r²SCAN gives Y2Ir6Al (space group C2/m) a mean radius of the first coordination shell around the iridium site of 2.790 angstrom.